Relaxed structures from a DFT study of these cases:
- Fe on Ga's site with added H near the interface of amorphous HfO2 on amorphous InGaZnO4
- Fe on Ga's site near the interface of amorphous HfO2 on amorphous InGaZnO4

They can include metastable forms and reference structures, such as a clean host or a free molecule. Learned potentials proposed many of the starting structures, and made any amorphous part.

A periodic cell (FeGa19HHf40In20O160Zn20, charge +2), relaxed in r2SCAN:
261
Lattice="11 0 0 0 11 0 0 0 26.3517" pbc="T T T"
O 7.809 1.039 0.068
O 6.001 8.395 0.114
In 1.684 9.318 0.224
O 4.344 5.704 0.436
O 5.142 0.076 0.458
Ga 0.839 4.338 0.72
O 3.394 8.267 0.668
In 9.475 2.174 0.877
O 10.345 5.6 0.898
Zn 5.194 2.008 0.986
O 0.186 7.961 1.12
O 7.594 9.764 1.543
Zn 6.964 7.547 1.612
O 7.163 5.465 1.682
In 4.802 9.562 1.82
In 1.857 1.044 1.899
In 9.671 9.564 1.863
O 0.717 10.297 1.852
O 0.73 2.845 1.989
O 1.814 5.361 1.999
Zn 7.229 0.588 2.073
O 3.631 2.156 2.198
In 3.606 6.603 2.196
Ga 8.97 5.521 2.261
O 8.771 7.467 2.328
O 6.569 2.421 2.368
Ga 0.629 6.774 2.478
O 9.217 0.872 2.642
O 9.195 3.672 2.651
Zn 6.125 4.226 2.772
O 5.326 7.745 2.792
O 3.18 10.448 2.839
Zn 2.919 3.78 2.894
O 1.967 7.821 3.151
O 5.829 10.852 3.417
O 4.497 4.878 3.467
Ga 1.599 9.613 3.579
Zn 4.219 0.948 3.704
O 10.446 5.935 3.659
Zn 8.097 2.461 3.813
In 0.086 3.849 3.789
O 10.319 9.298 3.937
O 1.219 0.605 4.099
O 7.673 5.963 4.53
In 9.112 7.607 4.53
In 10.181 0.391 4.576
O 1.982 3.974 4.604
In 5.779 7.129 4.733
Ga 6.822 10.35 4.851
O 3.664 6.777 4.987
O 7.263 8.619 5.019
O 6.82 3.2 5.117
O 8.166 0.639 5.228
O 10.211 2.619 5.199
O 3.746 1.724 5.407
O 2.053 9.412 5.462
In 3.655 4.752 5.558
Ga 7.284 4.784 5.889
In 2.023 0.62 6.078
Zn 5.439 2.137 6.072
Ga 2.992 7.981 6.142
O 5.649 5.562 6.327
O 5.992 0.061 6.369
O 9.917 7.53 6.496
O 10.96 10.75 6.495
O 4.744 8.443 6.746
Zn 0.4 8.806 6.73
Ga 10.653 3.045 6.929
Ga 7.762 0.992 7.053
O 0.102 4.753 7.412
O 8.349 4.9 7.408
O 1.835 7.423 7.453
Ga 4.879 10.111 7.472
O 1.013 1.915 7.625
O 3.306 4.422 7.605
Ga 9.797 6.08 7.569
O 6.468 2.212 7.74
Zn 5.571 6.928 7.712
O 3.169 10.755 7.721
O 9.199 2.178 7.768
Zn 1.773 5.576 8.061
O 8.464 10.629 8.087
In 10.423 0.4 8.425
O 7.178 7.245 8.735
O 0.641 9.545 8.837
In 7.805 3.455 8.921
O 5.727 10.343 9.097
Zn 2.065 2.279 9.152
O 4.506 6.45 9.248
In 7.667 9.148 9.201
Ga 2.405 10.02 9.242
Ga 4.226 4.504 9.273
O 10.292 6.64 9.325
Zn 5.528 1.388 9.381
O 3.972 2.622 9.609
O 6.1 4.484 9.971
Ga 10.97 8.284 10.021
O 2.421 5.346 10.088
O 3.697 8.935 10.051
O 2.195 0.442 10.332
O 7.124 1.968 10.345
O 10.111 0.953 10.388
Ga 3.157 7.085 10.491
In 6.333 6.558 10.581
O 9.353 9.017 10.562
O 8.944 3.971 10.654
Ga 9.634 5.68 10.783
O 1.408 2.731 10.949
Fe 5.042 9.813 10.856
O 6.496 8.915 11.033
O 1.471 7.895 11.057
O 5.037 0.48 11.239
In 8.34 0.657 11.343
Zn 0.644 0.563 11.512
In 3.405 1.817 11.595
Ga 1.757 4.391 11.623
O 8.209 6.508 11.59
Zn 6.89 3.409 11.715
O 4.517 6.791 11.843
O 0.031 5.187 11.878
O 3.578 3.927 12.124
In 9.953 3.228 12.467
O 0.28 9.893 12.549
H 4.343 8.422 12.617
In 8.866 8.496 12.575
O 4.51 9.388 12.692
O 8.067 2.166 12.894
Ga 4.474 5.293 12.897
Ga 1.16 8.317 12.985
O 8.071 10.483 12.977
O 6.231 4.599 13.096
O 10.958 1.556 13.155
O 2.869 0.959 13.415
O 10.537 7.445 13.373
O 1.287 3.934 13.534
O 2.115 6.722 13.515
Zn 7.796 5.878 13.68
O 7.45 7.734 13.818
Zn 6.149 9.057 13.916
O 9.424 4.633 13.962
Zn 10.582 10.77 14.052
Hf 0.3 5.683 14.151
Zn 3.406 10.266 14.301
Hf 1.565 2.145 14.429
Hf 7.634 0.975 14.619
O 4.292 5.51 14.73
O 1.937 8.932 14.756
O 5.827 2.196 15.085
O 4.689 8.309 15.191
Hf 5.724 4.216 15.334
O 6.512 10.45 15.313
O 9.261 0.032 15.372
Hf 3.059 7.124 15.35
O 0.9 0.358 15.592
O 7.324 5.284 15.633
O 8.58 2.421 15.773
O 2.965 2.752 15.8
O 0.254 2.883 15.827
O 1.668 5.596 15.875
O 10.225 6.049 15.872
O 3.996 10.742 16.12
Hf 9.135 4.358 16.175
Hf 4.522 1.543 16.582
Hf 10.208 1.316 16.688
Hf 5.655 9.186 16.792
Hf 1.099 9.661 16.786
O 7.326 8.092 16.998
O 2.239 7.849 17.127
O 5.329 4.121 17.234
O 10.642 8.231 17.16
Hf 1.752 3.449 17.399
Hf 0.53 6.409 17.463
O 10.792 4.315 17.631
O 4.872 7.424 17.739
O 10.423 10.602 17.829
O 8.22 4.706 17.93
O 5.818 1.431 18.047
Hf 6.679 6.197 18.09
Hf 8.897 8.778 18.162
O 2.253 10.271 18.225
O 0.97 1.881 18.326
O 9.272 1.993 18.345
O 3.408 2.38 18.284
O 2.024 5.19 18.564
O 7.87 10.446 18.59
O 5.065 9.856 18.659
Hf 3.44 8.489 19.01
Hf 5.181 3.263 19.181
O 8.004 7.206 19.218
Hf 9.722 3.818 19.313
O 10.486 6.115 19.311
Hf 2.472 0.844 19.628
O 5.707 5.338 19.59
Hf 9.541 0.431 19.668
O 1.546 7.795 19.677
Hf 6.214 0.23 19.812
O 9.871 8.954 19.978
O 6.781 2.535 20.18
O 4.475 1.281 20.35
Hf 1.288 5.782 20.391
O 0.434 0.207 20.544
O 8.521 4.801 20.529
O 4.168 7.605 20.644
O 2.875 9.954 20.577
O 0.362 4.009 20.657
O 9.592 2.231 20.798
O 4.108 3.849 20.791
Hf 9.173 6.695 20.921
O 8.012 0.188 20.972
Hf 0.686 9.15 21.053
O 2.188 2.015 21.307
O 5.906 9.915 21.486
Hf 4.588 5.735 21.588
Hf 7.481 3.538 21.771
O 0.073 7.017 21.752
Hf 0.308 2.236 21.871
O 7.839 7.832 21.874
O 2.467 5.937 21.988
O 6.434 5.216 22.241
Hf 4.043 2.339 22.307
Hf 4.083 9.227 22.251
Hf 7.821 9.78 22.431
O 1.997 8.691 22.584
O 10.024 9.568 22.553
O 3.941 0.224 22.822
O 6.075 2.424 22.872
O 8.874 5.609 22.86
O 5.009 7.387 23.079
O 4.074 4.296 23.205
O 8.62 2.888 23.315
O 0.551 0.813 23.434
O 0.333 3.401 23.505
Hf 7.179 6.712 23.549
Hf 1.461 6.968 23.468
O 8.456 0.08 24.038
O 7.188 8.733 24.134
O 3.186 2.115 24.268
Hf 9.626 4.411 24.37
Hf 10.344 10.415 24.38
O 6.061 0.284 24.546
O 3.887 9.266 24.498
Hf 7.202 2.005 24.614
O 0.023 6.019 24.596
O 2.889 6.349 24.71
Hf 4.063 0.243 24.852
O 5.823 5.82 24.863
O 0.555 8.618 24.882
Hf 1.146 2.065 24.991
Hf 3.962 4.345 25.175
O 8.425 6.32 25.271
Hf 4.524 7.423 25.312
O 5.505 3.018 25.696
O 8.191 3.588 25.675
Hf 7.216 10.015 25.793
O 10.736 0.807 25.91
O 10.704 3.346 25.924
Hf 10.1 7.266 25.883
O 9.251 9.236 25.915
O 2.218 3.684 26.004
O 2.33 0.39 26.106
Zn 6.882 4.926 26.214

A periodic cell (FeGa19HHf40In20O160Zn20, charge +1, net moment 5 μB), relaxed in r2SCAN:
261
Lattice="11 0 0 0 11 0 0 0 26.3517" pbc="T T T"
O 7.867 1.047 0.062
O 6.048 8.404 0.109
In 1.722 9.322 0.231
O 4.381 5.71 0.437
O 5.181 0.091 0.467
Ga 0.876 4.346 0.718
O 3.434 8.271 0.67
In 9.527 2.172 0.882
O 10.386 5.608 0.896
Zn 5.231 2.028 0.989
O 0.211 7.972 1.123
O 7.63 9.778 1.538
Zn 6.984 7.516 1.593
O 7.188 5.442 1.68
In 4.84 9.57 1.819
In 1.887 1.049 1.902
In 9.699 9.567 1.859
O 0.746 10.303 1.853
O 0.763 2.852 1.989
O 1.847 5.371 1.995
Zn 7.263 0.601 2.062
O 3.662 2.161 2.199
Ga 8.999 5.522 2.239
In 3.637 6.609 2.197
O 8.789 7.464 2.316
O 6.614 2.43 2.358
Ga 0.653 6.778 2.475
O 9.249 0.878 2.649
O 9.228 3.675 2.642
Zn 6.177 4.224 2.848
O 5.36 7.751 2.786
O 3.206 10.451 2.837
Zn 2.948 3.784 2.893
O 1.989 7.83 3.143
O 5.851 10.863 3.402
O 4.515 4.889 3.468
Ga 1.621 9.622 3.578
Zn 4.237 0.947 3.708
O 10.466 5.941 3.652
Zn 8.138 2.46 3.823
In 0.107 3.855 3.788
O 10.33 9.304 3.932
O 1.232 0.621 4.098
O 7.676 5.983 4.531
In 9.125 7.612 4.519
In 10.195 0.392 4.584
O 2 3.994 4.595
In 5.796 7.164 4.741
Ga 6.841 10.374 4.841
O 3.683 6.813 4.972
O 7.285 8.644 5.008
O 6.801 3.25 5.056
O 8.175 0.667 5.231
O 10.212 2.637 5.195
O 3.75 1.733 5.399
In 3.664 4.79 5.548
O 2.062 9.433 5.452
Ga 7.281 4.804 5.888
In 2.024 0.635 6.084
Zn 5.444 2.166 6.055
Ga 2.998 8.005 6.136
O 5.983 0.087 6.337
O 5.651 5.589 6.325
O 9.92 7.533 6.481
O 10.962 10.758 6.497
O 4.747 8.468 6.75
Zn 0.394 8.814 6.748
Ga 10.645 3.057 6.933
Ga 7.745 0.987 7.07
O 0.084 4.769 7.418
O 8.347 4.904 7.398
O 1.829 7.436 7.426
Ga 4.872 10.15 7.459
O 1.007 1.929 7.617
O 3.3 4.474 7.581
Ga 9.778 6.102 7.577
O 6.468 2.249 7.711
Zn 5.553 6.949 7.72
O 3.149 10.754 7.719
O 9.197 2.172 7.757
Zn 1.753 5.593 8.056
O 8.452 10.611 8.082
In 10.401 0.404 8.435
O 7.186 7.258 8.696
O 0.592 9.546 8.834
In 7.82 3.466 8.919
O 5.751 10.419 9.052
Zn 2.037 2.252 9.17
In 7.62 9.159 9.237
Ga 2.366 9.999 9.24
Ga 4.215 4.504 9.254
O 4.525 6.417 9.273
O 10.263 6.681 9.325
Zn 5.52 1.432 9.416
O 3.946 2.647 9.564
O 6.1 4.458 10.006
O 3.618 8.879 9.979
O 2.384 5.375 10.084
Ga 10.916 8.329 10.062
O 2.192 0.444 10.319
O 7.181 1.954 10.28
O 10.107 0.935 10.407
Ga 3.128 7.102 10.462
O 9.045 3.964 10.572
In 6.338 6.566 10.559
O 9.294 9.034 10.6
Ga 9.643 5.69 10.772
Fe 5.013 9.902 10.903
O 1.372 2.736 10.957
O 1.402 7.903 11.089
O 6.522 8.76 11.102
In 8.328 0.65 11.363
O 5.103 0.681 11.386
Zn 0.657 0.611 11.558
In 3.402 1.845 11.595
Ga 1.702 4.404 11.63
O 8.189 6.427 11.612
Zn 6.739 3.32 11.708
O 0.01 5.219 11.905
O 4.516 6.809 11.904
O 3.507 3.945 12.112
In 9.857 3.225 12.44
H 3.506 8.74 12.438
In 8.583 8.452 12.544
O 0.265 9.95 12.569
O 4.125 9.422 12.731
O 7.934 2.172 12.882
Ga 4.451 5.252 12.888
Ga 0.987 8.315 12.987
O 8.065 10.5 13.021
O 6.176 4.553 13.113
O 10.798 1.562 13.186
O 2.671 1.007 13.351
O 10.358 7.463 13.37
O 2.006 6.723 13.47
Zn 5.516 8.184 13.463
O 1.205 3.925 13.58
Zn 7.774 5.778 13.693
O 7.224 7.616 13.828
O 9.397 4.593 13.976
Zn 10.288 10.739 13.97
Hf 0.223 5.703 14.139
Zn 3.168 10.35 14.262
Hf 1.436 2.139 14.473
Hf 7.431 0.98 14.627
O 4.255 5.543 14.714
O 1.834 8.877 14.74
O 5.666 2.275 15.052
O 4.669 8.269 15.233
Hf 2.968 7.133 15.3
Hf 5.663 4.248 15.395
O 8.987 10.903 15.389
O 0.693 0.325 15.528
O 7.341 5.206 15.642
O 8.436 2.367 15.722
O 6.097 10.841 15.699
O 2.888 2.633 15.84
O 1.635 5.642 15.837
O 0.098 2.812 15.912
O 10.188 6.018 15.904
O 3.396 10.725 16.13
Hf 9.17 4.277 16.201
Hf 4.534 1.297 16.529
Hf 10.014 1.181 16.586
Hf 5.786 9.063 16.756
Hf 1.247 9.731 16.761
O 7.465 8.084 16.926
O 2.355 7.865 17.137
O 10.762 8.256 17.139
O 5.374 4.274 17.322
Hf 1.761 3.366 17.479
Hf 0.568 6.408 17.458
O 10.863 4.338 17.65
O 5.027 7.402 17.841
O 10.468 10.61 17.821
O 5.845 1.472 18.036
O 8.279 4.642 17.952
Hf 6.716 6.126 18.145
Hf 9.001 8.767 18.145
O 9.32 1.997 18.301
O 3.463 2.296 18.264
O 2.214 10.257 18.37
O 5.1 9.909 18.531
O 1.018 1.969 18.621
O 2.09 5.156 18.554
O 7.95 10.428 18.568
Hf 3.521 8.502 19.019
Hf 5.207 3.223 19.157
O 8.087 7.196 19.194
Hf 9.807 3.798 19.313
O 10.564 6.126 19.319
Hf 9.644 0.436 19.65
Hf 2.545 0.85 19.682
O 5.809 5.309 19.684
O 1.642 7.776 19.689
Hf 6.295 0.25 19.76
O 9.956 8.938 19.973
O 6.831 2.51 20.163
O 4.545 1.277 20.368
Hf 1.369 5.773 20.384
O 8.605 4.793 20.537
O 0.491 0.181 20.611
O 4.253 7.596 20.647
O 2.987 9.932 20.614
O 0.412 4.033 20.713
O 9.667 2.22 20.767
O 4.153 3.833 20.789
O 8.093 0.18 20.936
Hf 9.241 6.699 20.915
Hf 0.77 9.131 21.045
O 2.255 2.002 21.375
O 5.972 9.924 21.444
Hf 4.662 5.723 21.592
Hf 7.527 3.536 21.742
O 0.147 7.023 21.751
Hf 0.365 2.238 21.875
O 7.887 7.83 21.857
O 2.539 5.936 21.988
Hf 4.112 2.336 22.321
O 6.503 5.203 22.276
Hf 4.167 9.228 22.255
Hf 7.886 9.78 22.4
O 2.065 8.69 22.598
O 10.064 9.552 22.566
O 4.017 0.225 22.837
O 6.147 2.418 22.874
O 8.95 5.645 22.863
O 5.077 7.386 23.086
O 4.141 4.29 23.21
O 8.696 2.899 23.269
O 0.599 0.815 23.449
O 0.395 3.4 23.517
Hf 1.521 6.966 23.458
Hf 7.241 6.721 23.557
O 8.506 0.112 24.016
O 7.249 8.756 24.119
O 3.25 2.119 24.292
Hf 9.683 4.421 24.35
Hf 10.39 10.418 24.373
O 3.948 9.265 24.508
O 6.112 0.299 24.562
Hf 7.292 1.993 24.584
O 0.086 6.021 24.603
O 2.944 6.341 24.705
Hf 4.114 0.241 24.865
O 5.883 5.835 24.879
O 0.604 8.627 24.884
Hf 1.194 2.066 25
Hf 4.001 4.348 25.178
O 8.479 6.338 25.269
Hf 4.574 7.419 25.313
O 8.241 3.594 25.631
O 5.566 3.057 25.718
Hf 7.264 10.021 25.789
O 10.783 0.811 25.919
O 10.745 3.351 25.925
Hf 10.148 7.273 25.872
O 9.295 9.25 25.908
O 2.26 3.688 26.012
O 2.373 0.388 26.113
Zn 6.873 4.851 26.228

A periodic cell (FeGa19HHf40In20O160Zn20, charge +1, net moment 5 μB), relaxed in r2SCAN:
261
Lattice="11 0 0 0 11 0 0 0 26.3517" pbc="T T T"
O 7.869 1.043 0.057
O 6.049 8.402 0.103
In 1.721 9.321 0.229
O 4.386 5.703 0.427
O 5.179 0.091 0.469
Ga 0.88 4.341 0.715
O 3.434 8.269 0.66
In 9.525 2.169 0.871
O 10.391 5.607 0.889
Zn 5.225 2.03 0.982
O 0.21 7.969 1.123
O 7.627 9.78 1.535
Zn 6.976 7.497 1.578
O 7.182 5.429 1.68
In 4.843 9.565 1.814
In 1.883 1.05 1.893
In 9.695 9.556 1.852
O 0.741 10.301 1.853
O 0.762 2.85 1.987
O 1.847 5.365 1.996
Zn 7.252 0.595 2.066
O 3.657 2.167 2.199
Ga 8.998 5.519 2.224
In 3.635 6.606 2.173
O 8.777 7.458 2.312
O 6.604 2.425 2.351
Ga 0.654 6.775 2.476
O 9.233 3.676 2.626
O 9.237 0.892 2.656
O 5.354 7.744 2.775
O 3.202 10.45 2.824
Zn 2.958 3.787 2.911
Zn 6.176 4.218 2.875
O 1.993 7.825 3.143
O 5.845 10.854 3.424
O 4.514 4.913 3.487
O 10.461 5.94 3.647
Ga 1.625 9.619 3.573
Zn 4.23 0.941 3.697
Zn 8.148 2.456 3.798
In 0.106 3.855 3.782
O 10.313 9.3 3.927
O 1.221 0.621 4.093
O 7.667 5.978 4.534
In 9.109 7.61 4.515
In 10.183 0.386 4.578
O 1.997 3.999 4.604
In 5.79 7.139 4.724
Ga 6.813 10.362 4.879
O 6.802 3.265 5.013
O 3.689 6.842 5.021
O 7.26 8.631 5.023
O 8.16 0.656 5.237
O 10.202 2.643 5.191
O 3.749 1.723 5.39
O 2.059 9.446 5.45
In 3.639 4.816 5.575
Ga 7.275 4.8 5.894
Zn 5.452 2.176 5.994
In 2.013 0.637 6.074
Ga 3.005 8.044 6.176
O 5.643 5.577 6.337
O 5.981 0.09 6.394
O 9.908 7.538 6.473
O 10.936 10.753 6.496
Zn 0.381 8.816 6.743
O 4.733 8.512 6.821
Ga 10.642 3.074 6.927
Ga 7.748 1.012 7.059
O 0.08 4.782 7.426
O 8.347 4.907 7.398
O 1.804 7.457 7.428
Ga 4.848 10.188 7.539
O 0.999 1.933 7.601
O 3.271 4.464 7.609
Ga 9.77 6.115 7.577
O 6.486 2.319 7.652
Zn 5.559 6.963 7.715
O 3.112 10.784 7.728
O 9.197 2.183 7.757
Zn 1.741 5.626 8.09
O 8.407 10.65 8.122
In 10.387 0.412 8.43
O 7.197 7.28 8.678
In 7.83 3.481 8.933
O 0.576 9.576 8.855
Zn 2.041 2.287 9.131
O 5.639 10.554 9.175
Zn 5.526 1.523 9.258
Ga 4.209 4.54 9.268
O 4.53 6.434 9.27
O 10.254 6.694 9.325
In 7.589 9.184 9.257
Ga 2.351 10.013 9.254
O 3.966 2.648 9.58
O 3.614 8.878 9.938
O 6.099 4.461 10.002
O 2.392 5.41 10.089
Ga 10.898 8.344 10.073
O 2.232 0.464 10.344
O 7.127 1.945 10.268
O 10.109 0.955 10.4
In 6.343 6.57 10.55
Ga 3.143 7.136 10.518
O 9.047 3.963 10.577
O 9.276 9.051 10.611
Ga 9.633 5.697 10.769
O 1.375 2.79 10.907
O 6.499 8.752 11.046
Fe 4.935 9.824 11.012
O 1.394 7.908 11.072
In 8.328 0.66 11.348
Zn 0.657 0.6 11.546
In 3.345 1.926 11.577
Ga 1.691 4.451 11.629
O 8.188 6.437 11.61
O 5.168 0.799 11.717
Zn 6.724 3.305 11.715
O 10.998 5.238 11.903
O 4.541 6.808 11.89
O 3.497 3.989 12.105
In 9.869 3.232 12.454
O 0.277 9.943 12.545
H 5.039 0.464 12.62
In 8.592 8.457 12.568
O 4.301 9.57 12.753
O 7.953 2.174 12.867
Ga 4.464 5.275 12.892
Ga 1.046 8.316 12.959
O 7.997 10.503 12.994
O 6.175 4.54 13.116
O 10.819 1.556 13.166
O 2.7 1.034 13.338
O 2.012 6.692 13.444
O 10.384 7.488 13.373
Zn 5.49 8.259 13.445
O 1.183 3.917 13.565
Zn 7.755 5.787 13.7
O 7.19 7.619 13.805
O 9.39 4.605 13.976
Zn 10.349 10.728 13.974
Hf 0.218 5.72 14.135
Zn 3.235 10.299 14.193
Hf 1.453 2.136 14.469
Hf 7.449 0.961 14.617
O 4.258 5.527 14.718
O 1.851 8.867 14.716
O 5.667 2.252 15.031
Hf 2.98 7.13 15.273
O 4.684 8.245 15.258
Hf 5.665 4.228 15.39
O 9.011 10.888 15.356
O 0.702 0.324 15.509
O 7.34 5.194 15.647
O 8.447 2.355 15.711
O 6.112 10.829 15.695
O 2.9 2.642 15.833
O 1.636 5.649 15.822
O 0.106 2.803 15.909
O 10.188 6.018 15.907
O 3.377 10.733 16.078
Hf 9.181 4.271 16.195
Hf 4.537 1.277 16.514
Hf 10.023 1.171 16.574
Hf 5.818 9.042 16.749
Hf 1.287 9.731 16.733
O 7.498 8.062 16.91
O 2.383 7.859 17.122
O 10.791 8.257 17.125
O 5.379 4.255 17.317
Hf 0.587 6.409 17.449
Hf 1.771 3.36 17.475
O 10.877 4.334 17.643
O 10.488 10.606 17.806
O 8.293 4.623 17.949
O 5.062 7.393 17.856
O 5.854 1.46 18.024
Hf 6.735 6.11 18.139
Hf 9.025 8.754 18.131
O 9.332 1.985 18.291
O 3.47 2.278 18.253
O 2.243 10.256 18.35
O 2.106 5.149 18.546
O 5.111 9.903 18.512
O 7.965 10.412 18.548
O 1.026 1.969 18.625
Hf 3.541 8.492 19.005
Hf 5.216 3.207 19.147
O 8.104 7.186 19.186
Hf 9.822 3.784 19.303
O 10.578 6.123 19.311
Hf 9.663 0.421 19.637
Hf 6.308 0.241 19.743
Hf 2.556 0.84 19.674
O 5.828 5.291 19.679
O 1.657 7.768 19.674
O 9.973 8.936 19.961
O 6.842 2.496 20.154
O 4.557 1.266 20.359
Hf 1.381 5.765 20.373
O 8.624 4.78 20.534
O 0.508 0.169 20.601
O 4.265 7.587 20.639
O 2.997 9.921 20.603
O 0.424 4.027 20.708
O 9.683 2.204 20.757
O 4.162 3.823 20.779
O 8.105 0.165 20.917
Hf 9.253 6.69 20.907
Hf 0.788 9.121 21.031
O 2.265 1.993 21.37
O 5.98 9.918 21.435
Hf 4.673 5.713 21.58
Hf 7.531 3.529 21.73
O 0.159 7.019 21.741
O 7.897 7.824 21.848
Hf 0.376 2.232 21.866
O 2.549 5.929 21.98
Hf 4.178 9.221 22.245
Hf 4.12 2.328 22.312
O 6.514 5.197 22.271
Hf 7.895 9.773 22.389
O 2.076 8.684 22.592
O 10.069 9.547 22.561
O 4.023 0.219 22.831
O 6.155 2.41 22.867
O 8.961 5.646 22.858
O 5.085 7.38 23.08
O 4.15 4.282 23.2
O 8.703 2.897 23.258
O 0.606 0.81 23.444
Hf 1.53 6.959 23.447
O 0.401 3.394 23.511
Hf 7.251 6.717 23.552
O 8.509 0.111 24.009
O 7.256 8.753 24.113
O 3.256 2.115 24.287
Hf 9.689 4.418 24.342
Hf 10.395 10.414 24.364
O 3.957 9.26 24.5
O 6.114 0.297 24.563
Hf 7.301 1.986 24.574
O 0.096 6.017 24.596
O 2.952 6.333 24.697
Hf 4.117 0.235 24.859
O 5.894 5.833 24.874
O 0.609 8.625 24.88
Hf 1.197 2.063 24.994
Hf 4 4.342 25.166
O 8.489 6.337 25.263
Hf 4.582 7.415 25.299
O 8.244 3.59 25.622
O 5.57 3.058 25.714
Hf 7.269 10.018 25.784
O 10.786 0.809 25.914
O 10.749 3.349 25.92
Hf 10.156 7.269 25.863
O 9.299 9.248 25.906
O 2.263 3.683 26.008
O 2.375 0.384 26.109
Zn 6.859 4.828 26.229
